First-principles data

Within PBEsol ΔSCF on r2SCAN+rVV10 geometries, a surface Zn atom (bonded to 3 O, and to Br of the adsorbate; level with the adsorbate-free surface's top heavy atom; Zn-O 1.89 to 1.99 Å, Zn-adsorbate Br 2.59 Å) beside reacted HBr (split into Br (on Zn) and H (on O)) on unfunctionalized (10-10) face of ZnO in the wurtzite structure (0.75 nm⁻² coverage) (remark: its lab check passed, but had no case like this; other products may be lower) is found to have an EB(Zn 2p3/2) − EB(substrate Zn 2p3/2) of 0.32 eV.